Relaxed structures from a DFT study of a regular Si-O bond near the interface of HfO2/SiO2 on Si0.75Ge0.25(001) strained to Si

They can include metastable forms and reference structures, such as a clean host or a free molecule. Learned potentials proposed many of the starting structures, and made any amorphous part.

A reaction's end (ClGe22H5Hf33O130Si100), relaxed in r2SCAN:
291
Lattice="10.8885 0 0 0 10.8885 0 1.0626 -0.3853 38.1647" pbc="T T T"
O 2.765 2.849 0.074
O 8.225 8.221 0.102
Si 3.986 3.928 0.21
Si 9.411 9.334 0.175
Si 3.975 9.46 0.235
Si 1.532 1.815 0.325
Si 1.926 7.118 0.289
Si 7.139 7.046 0.375
Si 7.442 1.869 0.478
Si 9.07 3.646 0.459
Ge 2.756 0.126 1.52
Si 0.164 8.202 1.477
Si 8.454 0.122 1.613
Si 5.607 2.842 1.585
Si 3.009 5.579 1.623
Ge 5.501 8.252 1.573
Ge 10.878 2.831 1.736
Ge 8.231 5.464 1.71
Si 4.209 1.456 2.906
Si 9.718 6.875 2.936
Si 1.43 9.603 2.937
Ge 6.921 9.698 2.911
Ge 1.469 4.3 2.959
Si 9.684 1.38 3.149
Si 6.83 4.175 3.103
Si 4.256 6.898 3.08
Si 5.523 0.122 4.327
Ge 2.838 2.822 4.31
Si 2.819 8.286 4.332
Ge 8.294 8.252 4.293
Si 0.17 0.04 4.436
Si 8.255 2.799 4.393
Si 11 5.594 4.397
Si 5.563 5.561 4.478
Si 6.872 1.455 5.705
Si 4.155 4.196 5.733
Si 9.635 4.194 5.736
Si 1.464 6.949 5.713
Si 4.184 9.645 5.721
Si 9.621 9.616 5.716
Si 1.49 1.468 5.757
Si 6.941 6.935 5.776
Si 2.861 0.144 7.11
Ge 8.248 0.101 7.09
Ge 5.503 2.806 7.087
Si 10.996 2.835 7.111
Ge 2.797 5.569 7.107
Si 8.305 5.58 7.113
Ge 10.938 8.242 7.104
Si 5.547 8.294 7.115
Ge 1.416 9.691 8.447
Si 4.174 1.476 8.535
Si 9.614 1.493 8.466
Si 1.431 4.211 8.507
Ge 6.878 4.236 8.459
Si 4.191 6.922 8.478
Si 6.89 9.642 8.51
Si 9.608 6.898 8.552
Si 10.914 0.132 9.842
Ge 2.778 8.273 9.828
Si 5.568 0.139 9.877
Si 2.831 2.898 9.858
Ge 8.249 2.853 9.873
Si 5.502 5.56 9.868
Si 10.978 5.553 9.91
Si 8.236 8.283 9.884
Si 1.411 1.526 11.09
Si 4.165 9.652 11.133
Si 6.855 6.903 11.206
Si 6.877 1.52 11.292
Si 4.179 4.234 11.31
Si 9.591 4.229 11.263
Si 1.428 6.931 11.275
Si 9.573 9.668 11.261
Ge 2.81 0.194 12.416
Ge 5.406 8.222 12.536
Si 8.217 0.154 12.638
Ge 10.945 2.785 12.552
Si 10.956 8.317 12.62
Si 5.549 2.876 12.714
Si 2.83 5.646 12.657
Ge 8.211 5.596 12.667
Si 1.515 9.71 13.829
Si 4.127 1.455 13.944
Ge 1.413 4.259 13.916
Ge 6.697 9.711 13.899
Si 9.641 1.401 14.027
Si 9.579 7.042 14.044
Si 6.886 4.215 14.164
Si 4.098 6.984 14.154
Si 2.553 2.634 15.164
Si 10.724 5.401 15.247
Si 7.899 8.229 15.22
Si 4.894 10.543 15.248
Si 0.452 0.302 15.278
Si 8.619 3.045 15.312
Si 3.127 8.861 15.287
Si 5.762 5.9 15.44
O 1.43 1.556 15.656
O 9.674 4.23 15.749
O 6.837 7.104 15.773
H 0.554 5.976 16.4
O 3.204 3.219 16.536
H 5.315 0.042 16.623
O 8.263 2.216 16.678
O 11.205 10.429 16.725
O 2.361 8.695 16.762
Cl 8.291 9.533 16.801
O 5.245 5.451 16.926
O 8.816 6.736 17.54
H 7.934 7.102 17.634
Si 1.173 9.398 17.648
Si 2.834 3.161 18.109
O 6.715 3.618 18.11
Si 8.061 2.724 18.203
O 11 8.318 18.204
O 1.318 3.693 18.325
Si 5.48 4.632 18.296
O 9.455 3.462 18.638
Si 9.959 7.16 18.609
O 2.912 1.653 18.674
O 10.825 5.82 18.683
O 4.055 4.01 18.777
O 1.875 10.145 18.907
Si 10.848 4.248 19.016
O 7.652 1.509 19.177
O 6.006 5.577 19.508
Si 2.173 0.646 19.696
O 9.159 7.557 19.984
O 0.733 1.311 20.113
O 6.853 10.018 20.176
Si 7.71 0.504 20.442
O 9.308 0.202 20.629
O 10.97 4.247 20.613
O 3.052 0.449 21.034
Si 6.482 5.131 21.001
O 7.941 4.475 21.23
Si 10.561 0.975 21.27
Hf 6.124 8.735 21.485
O 5.384 4.091 21.628
Si 9.301 7.885 21.555
O 6.498 6.584 21.737
O 7.228 1.143 21.84
O 3.338 5.675 21.852
O 10.417 8.91 21.898
Hf 9.778 4.329 22.1
O 4.276 8.139 22.065
O 10.088 2.276 22.193
O 2.94 3.05 22.314
O 1.66 7.647 22.312
O 7.938 8.472 22.319
Si 3.971 4.275 22.369
O 9.448 6.475 22.397
O 11.279 0.22 22.515
Si 3.117 7.112 22.546
O 5.533 10.177 22.753
Hf 3.204 0.967 22.945
Hf 0.824 9.167 23.344
O 11.359 4.736 23.379
O 2.724 9.874 23.472
Hf 7.639 6.546 23.58
Hf 6.671 0.775 23.714
O 4.973 1.852 23.74
O 1.691 1.764 23.959
O 3.913 4.495 24.034
O 6.532 4.908 24.023
Hf 10.531 1.457 24.173
O 8.492 1.889 24.247
O 8.923 4.76 24.197
O 3.428 7.12 24.226
O 5.953 7.522 24.276
Hf 4.539 9.114 24.315
Hf 1.92 3.767 24.392
Hf 10.494 5.969 24.933
O 11.554 7.749 24.851
O 10.719 10.506 24.917
O 8.801 7.386 25.006
O 6.288 10.081 25.08
Hf 7.563 3.515 25.233
Hf 5.094 5.828 25.183
O 3.775 0.274 25.259
O 11.066 2.992 25.463
O 6.627 1.597 25.734
O 1.44 5.408 25.682
Hf 4.589 2.12 25.888
O 2.78 2.952 26.12
O 5.642 3.931 26.141
Hf 2.227 7.248 26.21
O 3.775 8.708 26.21
O 6.759 6.196 26.516
O 3.822 5.952 26.706
O 8.652 9.706 26.712
O 9.852 5.929 26.811
Hf 6.877 10.587 26.947
O 1.5 0.706 27.034
Hf 8.349 7.523 26.987
Hf 10.572 10.346 26.982
O 8.049 3.693 27.118
O 1.338 9.053 27.055
Hf 3.071 10.412 27.083
O 9.963 1.378 27.217
Hf 0.99 2.646 27.36
O 4.732 0.847 27.545
O 6.529 8.763 27.74
Hf 6.558 4.859 28.094
O 10.028 7.895 28.201
O 2.008 6.848 28.265
O 7.306 1.07 28.386
O 10.436 3.843 28.395
O 2.276 3.736 28.52
Hf 8.926 2.424 28.569
O 4.939 3.638 28.668
Hf 3.437 5.403 28.694
O 8.075 6.117 28.741
Hf 10.006 5.787 28.935
O 5.273 6.341 29.043
O 2.816 9.665 29.05
O 10.662 10.275 29.059
Hf 0.887 8.452 29.162
Hf 5.627 1.827 29.385
O 0.953 1.803 29.526
O 7.335 3.401 29.586
Hf 5.785 8.287 29.566
O 5.439 10.446 29.852
O 3.755 1.463 30.079
O 11.112 6.881 30.295
Hf 2.374 2.914 30.392
O 9.314 1.829 30.469
O 7.409 8.174 30.53
O 2.927 5.066 30.572
Hf 3.633 10.323 30.703
Hf 10.925 0.432 30.772
O 9.555 4.627 30.896
O 4.419 8.428 31.068
O 0.951 9.312 31.068
O 5.864 2.464 31.416
Hf 7.947 3.198 31.573
O 1.966 0.816 31.776
O 1.059 3.642 31.831
Si 10.584 4.466 32.12
Si 7.724 8.355 32.103
O 7.071 4.888 32.217
O 3.5 3.329 32.255
Hf 11.175 7.822 32.311
O 2.397 7.171 32.434
O 9.181 7.782 32.367
O 9.892 0.04 32.46
O 7.476 9.898 32.494
Hf 2.519 5.143 32.638
Si 4.841 2.561 32.684
O 7.811 1.654 32.796
O 11.24 5.769 32.8
O 6.499 7.543 32.901
O 3.226 9.8 32.881
Si 8.416 0.198 33.098
O 4.277 1.078 33.069
O 4.717 5.899 33.102
Hf 4.06 7.911 33.129
Si 2.762 0.438 33.169
O 9.732 3.56 33.207
Si 6.367 5.891 33.232
O 5.44 3.307 34.006
O 11.191 8.713 34.081
O 1.916 0.756 34.47
O 2.424 5.167 34.6
O 7.174 5.8 34.645
O 8.246 0.038 34.723
Si 9.95 3.418 34.87
O 3.409 7.577 34.983
O 11.479 2.87 35.19
O 8.752 2.497 35.407
O 9.62 4.902 35.406
O 9.24 7.459 35.375
O 3.461 2.533 35.47
Si 5.087 2.794 35.529
Si 10.735 8.138 35.508
Si 1.928 1.955 35.572
Si 8.472 6.05 35.598
Si 2.413 6.43 35.605
Si 7.771 1.228 35.707
O 6.158 1.556 35.669
O 11.797 6.976 35.879
O 10.774 9.229 36.743
O 5.406 3.808 36.767
O 1.808 1.286 37.039
O 2.801 5.869 37.084
O 7.841 5.997 37.093
O 8.08 0.782 37.218
H 5.674 9.649 37.186
H 10.639 3.692 37.308
O 3.908 7.986 37.942

A reaction's end (ClGe22H5Hf33O130Si100), relaxed in HSE06:
291
Lattice="10.8885 0 0 0 10.8885 0 1.0626 -0.3853 38.1647" pbc="T T T"
O 2.842 2.741 0.105
Si 4.043 3.838 0.241
O 8.311 8.118 0.156
Si 9.474 9.251 0.218
Si 1.593 1.725 0.339
Si 1.995 7.045 0.299
Si 4.065 9.372 0.292
Si 7.202 6.967 0.416
Si 7.492 1.782 0.505
Si 9.128 3.544 0.508
Si 0.241 8.117 1.51
Ge 2.821 0.035 1.555
Si 8.506 0.029 1.644
Si 5.669 2.751 1.625
Si 3.061 5.487 1.642
Ge 5.579 8.159 1.642
Ge 8.293 5.367 1.746
Ge 0.058 2.728 1.774
Si 4.289 1.35 2.947
Ge 1.55 4.19 2.999
Si 9.806 6.765 2.965
Si 1.512 9.498 2.979
Ge 7.012 9.591 2.977
Si 6.906 4.068 3.145
Si 4.327 6.779 3.117
Si 9.757 1.266 3.183
Ge 8.396 8.131 4.346
Si 5.604 0.015 4.378
Ge 2.922 2.711 4.357
Si 8.337 2.689 4.429
Si 0.192 5.481 4.436
Si 2.904 8.174 4.372
Si 5.64 5.446 4.52
Si 0.25 10.815 4.475
Si 1.581 1.341 5.803
Si 6.965 1.341 5.751
Si 4.248 4.077 5.785
Si 9.726 4.069 5.778
Si 1.557 6.827 5.752
Si 7.035 6.802 5.823
Si 4.277 9.521 5.768
Si 9.732 9.489 5.773
Ge 8.345 -0.026 7.128
Ge 5.598 2.686 7.143
Si 2.958 0.014 7.162
Si 0.2 2.704 7.153
Si 8.402 5.443 7.168
Ge 2.892 5.451 7.156
Ge 11.058 8.117 7.168
Si 5.649 8.166 7.158
Si 9.73 1.337 8.514
Si 1.53 4.073 8.543
Ge 6.995 4.082 8.534
Si 4.31 6.787 8.53
Ge 1.56 9.538 8.535
Si 4.279 1.34 8.588
Si 9.713 6.768 8.597
Si 6.998 9.508 8.552
Si 5.682 -0.004 9.925
Si 11.025 -0.027 9.9
Ge 8.352 2.655 9.942
Si 2.926 2.759 9.898
Si 5.621 5.431 9.923
Si 11.081 5.41 9.944
Ge 2.955 8.14 9.938
Si 8.351 8.16 9.931
Si 1.525 1.367 11.135
Si 4.3 4.077 11.338
Si 9.694 4.067 11.278
Si 1.555 6.771 11.308
Si 6.968 6.798 11.252
Si 4.359 9.529 11.269
Si 9.684 9.523 11.342
Si 6.998 1.297 11.396
Ge 2.942 0.07 12.491
Ge 11.027 2.612 12.571
Si 11.093 8.156 12.648
Si 5.647 2.689 12.738
Ge 8.306 5.434 12.652
Si 2.971 5.497 12.68
Ge 5.671 8.152 12.714
Si 8.333 -0.062 12.814
Ge 1.583 4.021 13.873
Si 1.629 9.563 13.865
Si 9.76 6.78 14.006
Si 4.289 1.277 14.053
Si 9.732 1.29 14.122
Si 6.953 4.076 14.127
Si 4.223 6.881 14.152
Ge 7.033 9.439 14.332
Si 2.663 2.456 15.227
Si 10.938 5.181 15.194
Si 0.55 0.148 15.298
Si 8.677 2.998 15.332
Si 3.254 8.731 15.326
Si 5.803 5.72 15.428
Si 5.051 10.354 15.362
Si 8.269 7.704 15.556
O 1.575 1.346 15.722
O 9.813 4.107 15.763
O 7.074 6.651 15.863
H 0.791 5.819 16.302
O 3.097 3.241 16.581
O 8.073 2.388 16.71
O 11.253 10.203 16.699
H 5.238 -0.097 16.771
O 2.524 8.619 16.826
O 5.059 5.446 16.857
O 8.962 7.896 17.073
Cl 8.197 10.671 17.202
H 8.537 9.431 17.372
Si 1.329 9.335 17.68
Si 2.635 3.333 18.124
O 6.533 3.772 18.139
Si 7.848 2.851 18.238
O 10.134 5.852 18.184
O 1.114 3.918 18.252
Si 5.282 4.764 18.296
Si 9.862 7.42 18.363
O 11.258 8.222 18.363
O 9.287 3.455 18.71
O 2.729 1.865 18.764
O 3.831 4.217 18.79
Si 10.579 4.444 18.855
O 1.986 10.238 18.852
O 7.347 1.712 19.248
O 5.824 5.733 19.48
Si 2.086 0.731 19.698
O 9.046 7.718 19.759
O 0.588 1.26 20.059
O 6.628 10.166 20.143
Si 7.506 0.631 20.422
O 10.787 4.72 20.419
O 9.106 0.329 20.531
Si 6.354 5.271 20.95
O 2.936 0.561 21.053
Si 10.371 1.057 21.194
O 7.811 4.621 21.175
Si 9.204 8.004 21.359
Hf 5.989 8.865 21.458
O 5.284 4.215 21.593
O 6.364 6.721 21.69
O 10.374 8.961 21.718
O 3.244 5.792 21.832
O 7.107 1.22 21.862
O 10.011 2.44 22.04
Hf 9.689 4.489 21.978
O 4.153 8.268 22.056
O 9.314 6.606 22.231
O 7.86 8.604 22.157
O 2.871 3.169 22.332
O 1.558 7.735 22.308
Si 3.89 4.404 22.355
O 10.975 0.291 22.49
Si 3.017 7.222 22.533
O 5.392 10.305 22.757
Hf 3.149 1.057 22.955
O 11.258 4.819 23.305
Hf 0.683 9.261 23.274
Hf 7.567 6.671 23.486
O 2.571 9.985 23.458
Hf 6.577 0.871 23.728
O 4.898 1.975 23.761
O 1.569 1.84 23.852
O 3.833 4.637 24.008
O 6.464 5.045 23.987
Hf 10.421 1.567 24.099
O 8.841 4.894 24.093
O 8.4 2.025 24.186
O 3.343 7.241 24.207
O 5.876 7.64 24.224
Hf 1.836 3.85 24.323
Hf 4.432 9.216 24.294
O 11.45 7.853 24.809
O 10.628 -0.249 24.893
Hf 10.416 6.057 24.88
O 8.72 7.469 24.943
O 6.213 10.17 25.074
O 3.708 0.355 25.226
Hf 7.492 3.641 25.183
Hf 5.035 5.945 25.153
O 11.003 3.083 25.413
O 1.368 5.507 25.602
O 6.574 1.698 25.718
Hf 4.534 2.213 25.885
O 2.705 3.024 26.038
O 5.577 4.033 26.091
Hf 2.143 7.337 26.164
O 3.699 8.794 26.191
O 6.695 6.28 26.493
O 3.742 6.048 26.667
O 8.602 9.785 26.691
O 9.78 6.012 26.758
Hf 6.815 -0.235 26.936
Hf 8.294 7.596 26.944
Hf 10.521 10.448 26.944
O 1.453 0.79 27.015
O 1.27 9.136 27.031
O 7.98 3.771 27.078
Hf 3.012 10.486 27.075
O 9.927 1.476 27.207
Hf 0.928 2.727 27.31
O 4.687 0.902 27.514
O 6.504 8.825 27.729
Hf 6.504 4.93 28.062
O 1.926 6.91 28.222
O 9.966 7.941 28.183
O 7.26 1.148 28.358
O 10.384 3.927 28.36
Hf 8.869 2.513 28.546
O 2.24 3.79 28.472
O 4.904 3.678 28.619
Hf 3.363 5.48 28.646
O 8.019 6.183 28.708
Hf 9.951 5.87 28.903
O 5.206 6.4 29.006
O 2.762 9.727 29.033
O 10.615 10.338 29.027
Hf 0.821 8.521 29.135
Hf 5.592 1.892 29.368
O 0.915 1.877 29.52
O 7.291 3.476 29.575
Hf 5.763 8.335 29.556
O 5.399 10.482 29.807
O 3.727 1.512 30.06
O 11.058 6.944 30.271
O 9.264 1.879 30.431
Hf 2.352 2.975 30.357
O 2.886 5.11 30.53
O 7.372 8.21 30.541
Hf 10.888 0.491 30.741
Hf 3.605 10.369 30.683
O 9.537 4.65 30.916
O 0.894 9.362 31.044
O 4.405 8.484 31.058
O 5.851 2.497 31.408
Hf 7.926 3.243 31.563
O 1.942 0.845 31.759
O 1.061 3.688 31.821
Si 10.58 4.493 32.128
Si 7.709 8.408 32.104
O 3.508 3.391 32.217
O 7.069 4.924 32.247
Hf 11.156 7.865 32.302
O 9.875 0.097 32.434
O 2.393 7.215 32.421
O 9.168 7.848 32.362
O 7.462 9.953 32.477
Hf 2.513 5.188 32.613
Si 4.824 2.6 32.674
O 7.812 1.706 32.795
O 11.238 5.811 32.773
O 6.504 7.592 32.923
O 3.211 9.84 32.86
O 4.244 1.121 33.037
Si 8.409 0.246 33.084
Si 2.738 0.473 33.148
O 4.729 5.954 33.101
Hf 4.051 7.953 33.126
O 9.774 3.58 33.236
Si 6.376 5.942 33.254
O 5.42 3.306 34.015
O 11.182 8.705 34.1
O 1.913 0.778 34.463
O 2.439 5.192 34.572
O 8.263 0.056 34.705
O 7.182 5.839 34.666
Si 9.982 3.419 34.896
O 3.416 7.599 34.98
O 11.507 2.873 35.24
O 8.795 2.483 35.426
O 9.624 4.892 35.438
O 9.26 7.446 35.413
O 3.482 2.516 35.497
Si 5.106 2.773 35.54
Si 10.755 8.119 35.531
Si 1.951 1.941 35.599
Si 8.482 6.045 35.628
Si 2.441 6.435 35.599
Si 7.804 1.224 35.717
O 6.194 1.551 35.659
O 11.825 6.964 35.883
O 5.437 3.753 36.802
O 10.809 9.181 36.789
O 1.861 1.237 37.052
O 2.842 5.854 37.066
O 7.862 5.97 37.124
O 8.11 0.76 37.222
H 5.782 9.56 37.252
H 10.68 3.59 37.351
O 4.009 7.896 37.986

A reaction's end (ClGe22H5Hf33O130Si100), relaxed in HSE06:
291
Lattice="10.8885 0 0 0 10.8885 0 1.0626 -0.3853 38.1647" pbc="T T T"
O 2.766 2.834 0.099
O 8.227 8.212 0.13
Si 3.984 3.913 0.225
Si 9.412 9.322 0.191
Si 3.973 9.454 0.246
Si 1.535 1.8 0.338
Si 1.927 7.116 0.295
Si 7.139 7.041 0.388
Si 7.436 1.859 0.496
Si 9.059 3.63 0.479
Ge 2.756 0.116 1.536
Si 0.165 8.192 1.488
Si 8.451 0.111 1.621
Si 5.604 2.832 1.602
Si 3.006 5.572 1.626
Ge 5.496 8.242 1.583
Ge 10.874 2.818 1.744
Ge 8.227 5.453 1.723
Si 4.209 1.446 2.918
Si 9.72 6.863 2.941
Si 1.427 9.592 2.947
Ge 6.918 9.689 2.916
Ge 1.465 4.293 2.96
Si 6.826 4.165 3.115
Si 4.253 6.884 3.088
Si 9.681 1.366 3.157
Si 5.521 0.111 4.332
Ge 2.833 2.814 4.31
Ge 8.292 8.24 4.292
Si 2.818 8.275 4.334
Si 0.168 0.028 4.442
Si 8.254 2.788 4.394
Si 10.997 5.583 4.4
Si 5.559 5.551 4.485
Si 6.87 1.445 5.703
Si 4.15 4.186 5.732
Si 9.633 4.182 5.735
Si 1.462 6.938 5.71
Si 4.182 9.634 5.721
Si 9.618 9.604 5.714
Si 1.487 1.459 5.757
Si 6.94 6.926 5.777
Si 2.861 0.135 7.105
Ge 8.246 0.091 7.085
Ge 5.499 2.794 7.082
Si 10.995 2.825 7.107
Ge 2.794 5.559 7.103
Si 8.305 5.57 7.108
Ge 10.934 8.229 7.098
Si 5.546 8.284 7.111
Ge 6.874 4.226 8.45
Ge 1.412 9.682 8.437
Si 4.171 1.465 8.531
Si 9.613 1.482 8.458
Si 1.427 4.2 8.502
Si 4.191 6.912 8.47
Si 9.607 6.886 8.547
Si 6.887 9.631 8.504
Si 10.911 0.122 9.83
Si 2.829 2.888 9.848
Ge 2.775 8.264 9.816
Si 5.567 0.128 9.868
Ge 8.246 2.843 9.861
Si 5.498 5.549 9.855
Si 10.977 5.542 9.902
Si 8.234 8.273 9.872
Si 1.408 1.515 11.075
Si 4.162 9.644 11.118
Si 9.59 4.218 11.248
Si 6.853 6.892 11.185
Si 9.572 9.658 11.245
Si 6.875 1.51 11.281
Si 4.177 4.224 11.297
Si 1.429 6.921 11.263
Ge 2.81 0.188 12.4
Ge 10.941 2.771 12.536
Ge 5.402 8.208 12.512
Si 8.219 0.145 12.619
Si 2.834 5.639 12.642
Ge 8.207 5.586 12.644
Si 10.956 8.308 12.599
Si 5.545 2.866 12.697
Si 1.515 9.698 13.807
Si 4.125 1.448 13.931
Ge 1.411 4.25 13.892
Ge 6.694 9.698 13.867
Si 9.637 1.388 14.014
Si 9.576 7.032 14.014
Si 6.883 4.207 14.138
Si 4.103 6.975 14.138
Si 2.546 2.626 15.148
Si 10.716 5.391 15.216
Si 7.899 8.216 15.186
Si 4.896 10.53 15.217
Si 0.454 0.29 15.254
Si 8.61 3.038 15.289
Si 3.132 8.854 15.258
Si 5.771 5.892 15.423
O 1.425 1.546 15.625
O 9.66 4.227 15.708
O 6.849 7.09 15.748
H 0.538 5.962 16.375
O 3.181 3.217 16.522
H 5.316 0.02 16.594
O 8.249 2.226 16.661
O 2.38 8.697 16.739
Cl 8.292 9.539 16.745
O 11.217 10.415 16.699
O 5.264 5.44 16.909
O 8.825 6.789 17.551
H 7.962 7.187 17.648
Si 1.198 9.4 17.625
Si 2.822 3.173 18.095
O 6.699 3.597 18.117
Si 8.057 2.723 18.188
O 11.036 8.325 18.201
O 1.308 3.697 18.322
Si 5.479 4.628 18.285
O 9.445 3.477 18.611
Si 9.987 7.179 18.608
O 2.908 1.673 18.669
O 10.829 5.826 18.657
O 4.044 4.026 18.75
O 1.901 10.158 18.875
Si 10.836 4.257 19
O 7.678 1.504 19.166
O 6.005 5.567 19.5
Si 2.175 0.653 19.678
O 9.212 7.574 19.994
O 0.726 1.291 20.1
O 6.854 10.024 20.17
Si 7.711 0.507 20.437
O 9.304 0.202 20.645
O 10.936 4.258 20.595
O 3.05 0.465 21.016
Si 6.468 5.136 20.999
Si 10.563 0.974 21.268
O 7.922 4.486 21.251
Hf 6.119 8.737 21.472
O 5.364 4.108 21.627
Si 9.309 7.887 21.566
O 6.478 6.59 21.727
O 7.217 1.149 21.828
O 3.322 5.695 21.861
O 10.397 8.92 21.957
Hf 9.767 4.334 22.098
O 4.275 8.151 22.06
O 10.096 2.278 22.185
O 2.933 3.072 22.317
O 1.664 7.677 22.318
O 7.929 8.455 22.302
Si 3.957 4.298 22.372
O 9.446 6.474 22.399
O 11.291 0.231 22.513
Si 3.116 7.136 22.551
O 5.559 10.164 22.759
Hf 3.185 0.987 22.922
O 11.339 4.732 23.384
Hf 0.834 9.186 23.363
O 2.74 9.899 23.471
Hf 7.629 6.551 23.571
Hf 6.668 0.783 23.704
O 4.952 1.832 23.734
O 1.687 1.784 23.952
O 3.906 4.51 24.034
O 6.526 4.917 24.033
Hf 10.533 1.474 24.167
O 8.488 1.902 24.242
O 8.912 4.769 24.194
O 3.428 7.141 24.227
O 5.949 7.523 24.283
Hf 4.544 9.128 24.324
Hf 1.914 3.782 24.401
Hf 10.484 5.981 24.928
O 11.551 7.762 24.859
O 10.729 10.532 24.923
O 8.791 7.379 25.003
O 6.29 10.098 25.086
Hf 7.555 3.526 25.239
Hf 5.093 5.833 25.193
O 3.774 0.271 25.29
O 11.069 2.992 25.469
O 6.618 1.612 25.715
O 1.431 5.424 25.672
Hf 4.581 2.115 25.882
O 2.776 2.96 26.117
O 5.635 3.936 26.146
Hf 2.224 7.257 26.217
O 3.767 8.715 26.215
O 6.753 6.202 26.527
O 3.811 5.961 26.71
O 8.662 9.711 26.713
O 9.847 5.941 26.809
Hf 6.889 10.595 26.947
Hf 8.352 7.523 26.989
Hf 10.581 10.365 26.988
O 1.506 0.712 27.053
O 8.036 3.697 27.127
O 1.339 9.063 27.069
Hf 3.074 10.414 27.104
O 9.971 1.39 27.236
Hf 0.989 2.649 27.369
O 4.736 0.866 27.551
O 6.543 8.78 27.751
Hf 6.558 4.868 28.103
O 10.029 7.887 28.21
O 2.004 6.852 28.267
O 7.304 1.086 28.38
O 10.433 3.852 28.397
O 2.278 3.736 28.526
Hf 8.922 2.437 28.578
O 4.944 3.656 28.687
Hf 3.436 5.407 28.698
O 8.076 6.124 28.741
Hf 10.008 5.798 28.937
O 5.265 6.357 29.045
O 2.818 9.665 29.071
O 10.666 10.275 29.06
Hf 0.884 8.456 29.168
Hf 5.627 1.835 29.388
O 0.95 1.811 29.544
O 7.334 3.404 29.599
Hf 5.792 8.3 29.575
O 5.439 10.452 29.847
O 3.76 1.47 30.088
O 11.11 6.884 30.3
Hf 2.376 2.92 30.4
O 9.305 1.825 30.47
O 7.409 8.187 30.545
O 2.919 5.063 30.573
Hf 3.643 10.334 30.715
Hf 10.92 0.433 30.777
O 9.563 4.614 30.918
O 4.438 8.447 31.085
O 0.929 9.313 31.073
O 5.87 2.46 31.429
Hf 7.95 3.198 31.585
O 1.969 0.809 31.782
O 1.071 3.644 31.847
Si 10.595 4.46 32.138
Si 7.733 8.362 32.115
O 7.078 4.885 32.241
O 3.512 3.339 32.253
Hf 11.176 7.82 32.319
O 2.409 7.176 32.44
O 9.186 7.788 32.371
O 9.895 0.05 32.468
O 7.487 9.901 32.512
Hf 2.528 5.149 32.642
Si 4.842 2.562 32.69
O 7.823 1.658 32.809
O 11.253 5.769 32.799
O 6.514 7.546 32.912
O 3.234 9.806 32.887
Si 8.425 0.203 33.11
O 4.271 1.083 33.068
O 4.733 5.912 33.113
Hf 4.069 7.916 33.138
Si 2.761 0.439 33.175
O 9.755 3.559 33.233
Si 6.381 5.898 33.247
O 5.431 3.298 34.019
O 11.187 8.704 34.094
O 1.917 0.759 34.474
O 2.435 5.181 34.603
O 8.255 0.041 34.733
O 7.184 5.808 34.659
Si 9.963 3.413 34.894
O 3.422 7.584 34.991
O 11.49 2.866 35.222
O 8.771 2.486 35.422
O 9.619 4.892 35.43
O 9.255 7.447 35.395
O 3.468 2.517 35.487
Si 5.09 2.781 35.54
Si 10.744 8.132 35.523
Si 1.935 1.944 35.589
Si 8.478 6.046 35.616
Si 2.429 6.439 35.61
Si 7.78 1.227 35.718
O 6.17 1.554 35.67
O 11.815 6.982 35.888
O 5.406 3.784 36.785
O 10.776 9.215 36.762
O 1.823 1.265 37.049
O 2.811 5.875 37.087
O 7.843 5.999 37.105
O 8.074 0.787 37.232
H 5.672 9.644 37.198
H 10.617 3.672 37.324
O 3.9 7.989 37.958
